First-principles data

| compound | symmetry | method | bulk modulus [GPa] |
|---|---|---|---|
| NiCuZn₂ | P4/mmm | r2SCAN | 149 |
| KZr3P2S2 | R-3m | r2SCAN | 86 |